the aqueous cleavage of the Si-H bond of Si(OSiH3)3-H (a cluster model of silicon's native oxide) by HF2⁻, 3 further explicit waters, etchant at 1 mol/L, associative path by ωB97M-V/C-PCM//B3LYP-D4 (remark: this method missed its lab check) → ΔG(separated reactants → reactant complex) at 25 °C 40.7 kJ/mol, Gibbs energy of the first transition state relative to the separated reactants (Si-F forms and Si-O forms, 25 °C) 80.2 kJ/mol, ΔG of the first intermediate (adduct) vs. separated reactants at 25 °C 69.7 kJ/mol, free energy of intermediate 2 (an adduct) with respect to the isolated reactants at 25 °C 39.0 kJ/mol, Gibbs energy of the third transition state relative to the separated reactants (Si-H breaks and H transfer, 25 °C) 86.3 kJ/mol, free energy of the product complex with respect to the isolated reactants at 25 °C -83.3 kJ/mol
gaseous IrF2Cl2, name: dichlorodifluoroiridium by ωB97M-V//ωB97X-D3(BJ) (remark: not checked against measurements; spin-contaminated) → vertical ionization energy 11.43 eV
glassy Si₄O₅N₂, one He atom, at one cell's lowest site, centred 2.86 Å from the nearest atom of the undisturbed glass, closest contact He to O 2.87 Å, at rest by r2SCAN+rVV10 (remark: a learned potential made the glass) → q_Bader(He) -0.01 e, maximum host-atom displacement 0.01 angstrom, distortion energy of the glass matrix 0.00 eV
a free-standing (110) film of 8 cation layers cut from monoclinic (P21/c) ZrO2, with 3 H2O taken up on each face per 39 Å² cell by r2SCAN+rVV10 (remark: not checked against measurements; sensitive to the arrangement of H; the k-mesh can miss a band edge) → average ionization potential of the two surfaces 6.25 eV, electron affinity E_vac − EC (avg. of both sides) 1.94 eV, calculated band gap (counting any surface states) 4.3 eV
self-trapped holes (a peroxide at charge +2) in amorphous In2O3, on atoms within a few Å of an O site at the top of the valence band, originally bonded to In at 2.14 Å, In at 2.21 Å, In at 2.31 Å, In at 2.31 Å by HSE06 (relaxed in HSE06) (remark: a learned potential made the glass; not checked against measurements, and a related check on crystals missed; one site in one model) → (0/2+) defect level below the bottom of the conduction band 1.07 eV, (+/2+) defect level below the bottom of the conduction band 0.89 eV, (0/+) defect level below the bottom of the conduction band 1.25 eV, (0/2+) defect level above the top of the valence band 0.94 eV, (+/2+) defect level above the top of the valence band 1.12 eV, (0/+) defect level above the top of the valence band 0.76 eV
non-crystalline Ga₂O₃, Ga atom (bonded to 6 O; 2.55 Å from the defect) at interstitial H (charge -1; as a hydroxyl; nearest metals Ga at 2.3 Å, Ga at 2.5 Å, Ga at 2.6 Å, Ga at 2.9 Å and Ga at 3.2 Å) by r2SCAN meta-GGA (remark: such values missed their lab check; a learned potential made the glass; metals trap two of the electrons, and in HSE06 such forms are almost never as stable as charge +1; includes a lasting rearrangement of the glass) → ⁷¹Ga quadrupolar coupling constant C_Q -9.6 MHz, asymmetry parameter η of the electric field gradient tensor 0.07
bare Ru(0001), reaction Et2S → C4H9S* + H* (by C-H scission; Et2S = diethyl sulfide), 1.01 nm² cell, gas at 10 Pa by transition-state theory on optB88-vdW//r2SCAN+rVV10 (remark: r2SCAN+rVV10 missed its lab check on sticking probabilities; assumes that the H is carried off) → log₁₀ of the net reaction rate per surface site (s⁻¹) at 150 °C, side reactions ignored 4.4, log₁₀ of the net reaction rate per surface site (s⁻¹) at 250 °C, side reactions ignored 4.4, log₁₀ of the net reaction rate per surface site (s⁻¹) at 350 °C, side reactions ignored 4.3, log₁₀ of the net reaction rate per surface site (s⁻¹) at 450 °C, side reactions ignored 4.3
gas-phase reaction NBr → N + Br by a collision-limit estimate on PBE0-D3(BJ) (remark: not checked against measurements) → log10(k∞,max/s⁻¹) at 200 °C -10.5, log10(k∞,max/s⁻¹) at 300 °C -6.1, log10(k∞,max/s⁻¹) at 400 °C -3.0
Si2Cl6 adsorbed on Si-terminated CoSi2(111) precovered with 2.0 Co(Cp) per nm², 1.49 nm² cell by rev-vdW-DF2 → net Bader charge of the adsorbate -0.09 e, adsorption-induced work function shift Δφ 0.23 eV, highest harmonic vibrational frequency of the adsorbate 591 1/cm
amorphous 2:1:2 indium-gallium-zinc oxide, O atom (bonded to 1 In, 1 Ga and 2 Zn; 2.94 Å from the defect) at an O vacancy holding one H (charge +1; as H on metal; the missing O was bonded to 1 In and 2 Ga; nearest metals Ga at 2.1 Å, Ga at 2.4 Å, In at 2.7 Å, Zn at 3.2 Å and Zn at 3.2 Å) by LAK on r2SCAN geometries (remark: such values missed their lab check; a learned potential made the glass) → ¹⁷O QCC (C_Q) 3.16 MHz
the aqueous conversion of [Bi(C3H4N2)(OH)(H2O)4]²⁺ (pentagonal pyramidal, singlet, ligand bound by 1 ring N, protonated at ring N) to [Bi(C3H4N2)(OH)(H2O)6]²⁺ (dodecahedral, singlet, ligand bound by 1 ring N, protonated at ring N), balanced by liquid water; ligand, in any protonation state: pyrazole by ωB97M-V/SMD//B3LYP-D4 with 12 explicit outer waters and a learned potential's vibrations (remark: not checked against measurements; unsure by about 10 kJ/mol) → standard Gibbs free energy change at 25 °C 6.0 kJ/mol
methylated amorphous SiO2 (a model of SiOCH), with 2.8 Si-CH3 and 1.4 OH per nm², tetrakis(dimethylamido)hafnium adsorbed on a full inhibitor layer of bis(dimethylamino)dimethylsilane (bound by SiMe2(NMe2)2 + H* → SiC4H12N* + C2H7N; 0.7 per nm²), 1.45 nm² cell by optB88-vdW//r2SCAN+rVV10 (remark: not checked against measurements; one patch of a glass that a learned potential made; the slab may have a lower form) → molecular ΔE_ads (negative for binding) -1.13 eV
clean NiSi(010) surface (indexed in Pnma with b as the shortest axis), O atom (bonded to C; O-C 1.16 Å) of intact adsorbed Co(CO)3(NO), coverage 0.89 per nm² by RPBE ΔSCF on r2SCAN+rVV10 geometries (remark: its lab check passed, but had no case like this; the thin slab distorts; the surface is metastable, as it has a lower form; partly dissociated, with a bond stretched by over 18%; a bond of the surface opens) → O 1s XPS peak position on a Fermi-referenced binding-energy scale calibrated with one measured line 531.68 eV
GaN [No. 216], N-site Sn at the (111) ISF, charge -1 by HSE06 on r2SCAN geometries (remark: not checked against measurements) → dopant segregation energy at the site closest to the fault plane, taken from the side of the polar fault with the lower dopant energy, negative values meaning segregation is favored 0.255 eV, dopant segregation energy at the most favorable site near the fault, taken from the side of the polar fault with the lower dopant energy, negative values meaning segregation is favored 0.102 eV
zinc blende Al0.67Sc0.33N with Ca on 8.33% of the cation sites and O on 8.33% of the anion sites, stress-free, one quasi-random Al28Sc16Ca4N44O4 cell by DFT (PBEsol) (remark: not checked against measurements) → a 4.592 angstrom
CH₃CH(CH₃)O adlayer on the Al-terminated γ-TiAl(110) surface, 1.37 nm² cell by RPBE//rev-vdW-DF2 (remark: not checked against measurements; the surface itself rearranges; may be far too high, as forms that rebuild the surface were set aside) → mean formation energy per adsorbate at 7.3 per nm², referenced to CH₄(g), H₂O(g) and H₂(g) 3.50 eV
Mo-site Cr in free-standing 2H-MoSe₂ single layer by rev-vdW-DF2 → lowest-energy charge state for a mid-gap Fermi level 0.00 e
zinc-blende AlP [F-43m], O on P's site, charge +1, O relaxed off the site, no free-carrier scattering by r2SCAN + T-matrix and Boltzmann transport (remark: this method missed its lab check on dopants that give free carriers; the defect's scattering is probably a little low) → 300 K lattice thermal conductivity at a defect density of 1E17 cm-3 106 W/m·K, κ_lat(300 K) at a defect concentration of 1×10¹⁸ cm⁻³ 104 W/m·K, phonon contribution to the thermal conductivity at room temperature with 1 × 10¹⁹ defects per cm³ 91.6 W/m·K, lattice heat conductivity for 1 × 10²⁰ defects per cubic centimetre at room temperature 50.9 W/m·K, lattice thermal conductivity (LTC) with 1 × 10^21 defects/cm^3 at room temperature 18.9 W/m·K
reaction ZrF(OH)₂(g) + e⁻ → ZrF(OH)⁻(g) + OH(g) by PBE0-D3(BJ)//ωB97X-D3(BJ) (remark: not checked against measurements) → minimum energy thermochemically required for the reaction at 0 K 4.90 eV
Mo [No. 229], free-standing wire, 0.6 nm across and running along [110],, 8 atoms per repeat, 300 K, current along the wire by r2SCAN meta-GGA (remark: not checked against measurements; magnetic here, unlike the bulk, perhaps spuriously; functionals differ widely on its moments; another spin state competes; gapped, so only thermal carriers conduct and the value is very unsure; the k-mesh may miscount a channel) → Sharvin conductance 0.521 G₀, G_ballistic/A 0.143 ×10¹⁵ S/m², conductance per unit cross section relative to bulk in the ballistic limit 0.125, σ/σ_bulk in the constant relaxation time approximation with τ = τ_bulk 0.0190, max(Gup, G_down)/G_total in the ballistic limit 50 %
amorphous In-Ga-Zn oxide (In:Ga:Zn = 1:3:6), O atom (bonded to 1 In, 1 Ga and 1 Zn; 3.66 Å from the defect) at interstitial H (charge +1; as a hydroxyl; nearest metals Ga at 2.4 Å, In at 2.6 Å, In at 2.6 Å, Zn at 2.7 Å and Zn at 2.9 Å) by r2SCAN meta-GGA (remark: not checked against measurements; a learned potential made the glass; without the cell's charged background, about 0.2 eV higher per unit of positive charge; with the core hole its sign may differ) → O 1s binding energy shift without final-state effects, relative to the O average in the defect-free film 0.00 eV, O 1s BE shift (initial state only, same atom, defective minus pristine) 0.25 eV
zinc-blende BN, sodium incorporated on the boron sublattice (NaB), charge -2, no free-carrier scattering, 1e20 defects/cm³ by PBEsol (partly with r2SCAN force constants) + T-matrix and Boltzmann transport (remark: the same calculation in r2SCAN missed its lab check on dopants that give free carriers; the defect's scattering is probably a little low) → lattice thermal conductivity at room temperature with defect scattering from force-constant changes only 370 W/m·K
scandium-doped tetragonal ZrO₂ (space group P42/nmc) with Sc on 6.25% of its cation sites and compensating vacancies on 1.56% of its O sites, clamped to the polar phase's (001) plane at +1% biaxial strain, in its own lowest orientation, one quasi-random Zr30Sc2O63 cell by r2SCAN+rVV10 → effective coordination number of scandium 5.6, mean Sc bond length 2.128 angstrom, effective coordination number of zirconium 6.2, mean Zr bond length 2.147 angstrom, effective coordination number of oxygen 3.1, mean O bond length 2.146 angstrom
SiH₃N(CH₃)₂* dissociation into N(CH₃)₂* and SiH₃* on the Co/Si-terminated CoSi(100) surface by optB88-vdW//rev-vdW-DF2 (remark: not checked against measurements) → ΔE_rxn (species adsorbed separately) 0.06 eV